Simulation summary

gaseous GeMe(NH2)2, name: diamido(methyl)germanium
functional: ωB97M-V//ωB97X-D3(BJ)
remark: not checked against measurements
vertical ionization energy: 7.05 eV
adiabatic ionization energy: 5.85 eV
vertical electron affinity: 0.59 eV
adiabatic electron affinity: 1.40 eV
anion vertical detachment energy: 2.25 eV

gaseous InMe(NEt2), name: (diethylamido)(methyl)indium
functional: PBE0-D3(BJ)//ωB97X-D3(BJ)
remark: not checked against measurements
vertical ionization energy: 6.99 eV
adiabatic ionization energy: 5.66 eV
vertical electron affinity: 1.00 eV
adiabatic electron affinity: 1.52 eV
anion vertical detachment energy: 1.79 eV

gaseous Al(tBu)2, name: bis(tert-butyl)aluminium
functional: ωB97M-V//ωB97X-D3(BJ)
remark: not checked against measurements
vertical ionization energy: 6.40 eV
vertical electron affinity: 0.80 eV
adiabatic electron affinity: 1.15 eV
anion vertical detachment energy: 1.40 eV

gaseous C2F5CH=CH2, name: 3,3,4,4,4-pentafluoro-1-butene
functional: PBE0-D3(BJ)//ωB97X-D3(BJ)
vertical ionization energy: 11.15 eV
adiabatic ionization energy: 10.71 eV

gaseous MoBr(CO)3, name: bromotricarbonylmolybdenum
functional: B2GP-PLYP-D3(BJ)//ωB97X-D3(BJ)
remark: not checked against measurements
vertical ionization energy: 8.82 eV
adiabatic ionization energy: 8.45 eV
vertical electron affinity: 3.29 eV
adiabatic electron affinity: 3.72 eV
anion vertical detachment energy: 4.03 eV

gaseous Mo(EtCp)H2, name: (ethylcyclopentadienyl)dihydridomolybdenum
functional: B2GP-PLYP-D3(BJ)//ωB97X-D3(BJ)
remark: not checked against measurements
vertical ionization energy: 7.51 eV
adiabatic ionization energy (the cation is rearranged): 6.34 eV
vertical electron affinity: 0.68 eV

gaseous ZnMe2(NMe3), name: dimethyl(trimethylamine)zinc
functional: B2GP-PLYP-D3(BJ)//ωB97X-D3(BJ)
remark: not checked against measurements
vertical ionization energy: 8.42 eV
adiabatic ionization energy: 7.42 eV

gaseous Mo(C2H4)(CO)4, name: tetracarbonyl(ethylene)molybdenum
functional: B2GP-PLYP-D3(BJ)//ωB97X-D3(BJ)
remark: not checked against measurements
vertical ionization energy: 8.11 eV
adiabatic ionization energy: 7.92 eV
vertical electron affinity: 1.13 eV
adiabatic electron affinity: 1.63 eV
anion vertical detachment energy: 2.06 eV

gaseous CuH2, name: copper dihydride
functional: PBE0-D3(BJ)//ωB97X-D3(BJ)
remark: not checked against measurements
vertical ionization energy: 9.85 eV
anion vertical detachment energy: 2.61 eV

gaseous VO(OMe)3, name: trimethoxooxovanadium
functional: B2GP-PLYP-D3(BJ)//ωB97X-D3(BJ)
remark: not checked against measurements; spin-contaminated
vertical ionization energy: 10.07 eV

gaseous ZnCl(OH), name: chloro(hydroxo)zinc
functional: B2GP-PLYP-D3(BJ)//ωB97X-D3(BJ)
remark: not checked against measurements
vertical ionization energy: 11.43 eV
adiabatic ionization energy: 11.14 eV
adiabatic electron affinity: 0.66 eV
anion vertical detachment energy: 2.09 eV

gaseous ZnMe(GeH3), name: (germyl)(methyl)zinc
functional: ωB97M-V//ωB97X-D3(BJ)
remark: not checked against measurements
vertical ionization energy: 9.12 eV
adiabatic ionization energy: 8.59 eV
adiabatic electron affinity: 0.01 eV
anion vertical detachment energy: 0.75 eV